Computed values

Formula; Space group; System; Method; Remark; Result
I adatom on the mixed Ru/Si-terminated (110) surface of CsCl-type RuSi with 12.3 O per nm² preadsorbed; -; 0.97 nm² cell; optB88-vdW//rev-vdW-DF2; "the same calculation in rev-vdW-DF2 missed its lab check on clean surfaces; the surface itself rearranges; the layer rearranges into a lower form than its reference; the layer has a lower arrangement that the search missed; the search may have missed a lower arrangement of the layer; may include a further rebuilding of the surface"; "adsorption energy ΔE_ads (exothermic negative) -2.25 eV; adsorption energy penalty vs. the clean surface (positive = weaker binding) 0.42 eV"
low-density a-InGaZnO₄ (ρ = 5.53 g/cm³); -; "O atom (bonded to 2 In and 2 Zn; 3.34 Å from the defect) at an O vacancy with one H 4.3 Å away (charge +1; as H on metal; the missing O was bonded to 3 Ga and 1 Zn; the metals nearest to the vacant site are Ga at 2.1 Å, Zn at 2.2 Å, Ga at 2.4 Å, Ga at 2.5 Å and Ga at 3.1 Å)"; HSE06 on r2SCAN geometries; "such values missed their lab check; a learned potential made the glass; the structure isn't a minimum in HSE06"; ¹⁷O QCC (C_Q) 2.61 MHz
HfZrO4; Pc; W on Hf's site next to interstitial O, polar orthorhombic phase, Hf and Zr in alternate (001) planes, charge +1, spin 1/2, about C1 symmetry; PBEsol on HSE06 geometries; this charge is never the stable one; "integrated spin density summed over all Hf sites 0.00 electrons; integrated spin density summed over all O sites 1.01 electrons; integrated spin density summed over all W sites -0.02 electrons; integrated spin density summed over all Zr sites 0.01 electrons"
amorphous In-Ga-Zn oxide (In:Ga:Zn = 1:3:2); -; "O atom (bonded to 1 In and 2 Ga; 3.36 Å from the defect) at an O vacancy with one H 3.8 Å away (charge -1; as H on metal; the missing O was bonded to 3 Ga; the metals nearest to the vacant site are Ga at 1.4 Å, In at 2.1 Å, Zn at 2.4 Å, Ga at 3.3 Å and Ga at 3.4 Å)"; r2SCAN; "not checked against measurements; a learned potential made the glass; metals trap two of the electrons, and in HSE06 such forms are almost never as stable as charge +1; without the cell's charged background, about 0.2 eV higher per unit of positive charge; with the core hole its sign may differ"; "ΔEB(O 1s, initial state) with respect to the pristine-film O average 0.14 eV; O 1s BE shift (initial state only, same atom, defective minus pristine) -0.14 eV"
clean wurtzite ZnO(10-10); -; ordered monolayer of the carboxylic acid C13H23F3O2 (R-COOH → RCOO* + H*, R = 12,12,12-trifluorododecyl, H* on a surface anion), 2.39 molecules per nm², 2 per cell; optB88-vdW on rev-vdW-DF2 geometries; not checked against measurements; average reaction energy per adsorbate (uncoated surface and gas as reference, negative = favourable) -3.71 eV
otherwise uncovered (001) face of silicon in its 2×1 reconstruction; -; band of the Si-Cl stretch of Cl bonded to Si (one mode per cell) at the reacting site before the step Cl* + H* → HCl(g) (at neighbouring atoms of two dimers in one row (Si-Cl and Sn-H)), 2.4 nm² cell; PBEsol; -; harmonic frequency 524 cm-1
gallium nitride (GaN); P6₃mc, #186; lattice Ga atom given an initial recoil energy, wurtzite structure, bonded to 4 N, 192-atom cell at 0 K, kicked about 3° off [10-10], 59° from pointing at a bonded neighbour, on a line that passes 0.6 Å from the N atom 3.7 Å ahead, one trajectory after a recoil of 51.4 eV; r2SCAN molecular dynamics; -; "potential energy increase ΔU with respect to the ideal lattice after 5.66 fs 2.69 eV; potential energy increase ΔU with respect to the ideal lattice after 7.57 fs 4.03 eV; potential energy increase ΔU with respect to the ideal lattice after 11.47 fs 7.05 eV; potential energy increase ΔU with respect to the ideal lattice after 17.59 fs 15.09 eV; potential energy increase ΔU with respect to the ideal lattice after 25.78 fs 21.27 eV; potential energy increase ΔU with respect to the ideal lattice after 38.61 fs 21.57 eV"
amorphous indium gallium oxide with an atomic In:Ga ratio of 1:2; -; "Ga atom (bonded to 5 O; 3.40 Å from the defect) at an O vacancy (charge 0; the missing O was bonded to 2 In and 1 Ga; nearest metals Ga at 1.6 Å, In at 1.7 Å, In at 2.7 Å, In at 2.9 Å and Ga at 3.4 Å)"; HSE06 on r2SCAN geometries; "such values missed their lab check; a learned potential made the glass"; ⁷¹Ga quadrupole coupling C_Q (eQV_zz/h) 17.0 MHz